Calculated properties

The O atom (of those within 4 Å) whose 1s level changes most at an O vacancy holding one H (charge -1; with two electrons trapped on metals) in InGaZnO4 in the amorphous phase was studied in r²SCAN (remark: such values missed their lab check; a learned potential made the glass; some sites may ionize in a larger cell; some sites aren't minima in HSE06; some sites include a lasting rearrangement of the glass; most sites are probably less stable than at charge +1), where its 8-site mean of the magnitude of C_Q = eQV_zz/h for O-17 bound to 2 In and 1 Ga equals 4.36 MHz, its size of the quadrupole coupling C_Q of ¹⁷O (mean over the 5 sites where it's bonded to 2 In, 1 Ga and 1 Zn) equals 2.90 MHz, its size of the quadrupole coupling C_Q of ¹⁷O (mean over the 3 sites where it's bonded to 1 In, 1 Ga and 1 Zn) equals 4.71 MHz and its 5-site mean of the magnitude of C_Q = eQV_zz/h for O-17 bound to 1 In and 3 Zn equals 3.04 MHz.